First-principles data

[HSE03] Hf2Ti2CrN4 (space group Cm): mean density of states in a window of roughly ±0.4 eV centred on E_F = 0.338 states/eV per atom, spin polarization near the Fermi level = -16.47 %, maximum spin magnetic moment on a single atom = 2.561 μ_B
[DFT-PBEsol] FeCo5Pt4 (space group Amm2): mean density of states in a window of roughly ±0.4 eV centred on E_F = 1.130 states/eV per atom, spin polarization near the Fermi level = -50.22 %, maximum spin magnetic moment on a single atom = 2.703 μ_B
[EV93] Cu5AlZnGa (space group Fmm2): mean density of states in a window of roughly ±0.4 eV centred on E_F = 0.225 states/eV per atom
[DFT-PBEsol] quadruple perovskite YFe4Cu3O12 (space group Im-3), Ir dopant on a Fe site (IrFe), 1-in-8 replacement: mean density of states in a window of roughly ±0.4 eV centred on E_F = 0.638 states/eV per atom, spin polarization near the Fermi level = -29.52 %, total spin magnetic moment of the cell = 10.24 μ_B, maximum spin magnetic moment on a single atom = 1.326 μ_B
[DFT (LDA)] FeCoAl (space group P3m1): mean density of states in a window of roughly ±0.4 eV centred on E_F = 0.818 states/eV per atom, spin polarization near the Fermi level = -9.38 %, maximum spin magnetic moment on a single atom = 2.495 μ_B
[DFT (LDA)] Ag3Sn (space group I4/mmm): mean density of states in a window of roughly ±0.4 eV centred on E_F = 0.297 states/eV per atom
[r²SCAN+D3(BJ)] Ag4CuIn (space group Cm): mean density of states in a window of roughly ±0.4 eV centred on E_F = 0.263 states/eV per atom
[hybrid DFT (HSE06)] W4Mo5 (space group I4/mmm): mean density of states in a window of roughly ±0.4 eV centred on E_F = 0.404 states/eV per atom
[HSEsol] CaAuBi (space group Cmc21), neutral Au monovacancy (VAu), 24 atoms/cell (remark: doubtful: the average over energy may be far from the value at the Fermi level itself, and can even change the other way): mean density of states in a window of roughly ±0.4 eV centred on E_F = 0.133 states/eV per atom
[DFT (r2SCAN)] CoPdAu2In (space group P3m1), neutral In antisite on the Au site (InAu) (11-fold site), 30 atoms/cell: mean density of states in a window of roughly ±0.4 eV centred on E_F = 0.459 states/eV per atom, total spin magnetic moment of the cell = 0.095 μ_B, maximum spin magnetic moment on a single atom = 2.139 μ_B
[DFT (r2SCAN)] Ti2Pd2Ni2InAl (space group P-4m2), neutral Ni-on-In antisite, 32-atom cell (remark: doubtful: the average over energy may be far from the value at the Fermi level itself, and can even change the other way): mean density of states in a window of roughly ±0.4 eV centred on E_F = 0.743 states/eV per atom
[hybrid DFT (HSE06)] FeRhNi6 (space group P-6m2): mean density of states in a window of roughly ±0.4 eV centred on E_F = 0.330 states/eV per atom, spin polarization near the Fermi level = -40.32 %, maximum spin magnetic moment on a single atom = 3.457 μ_B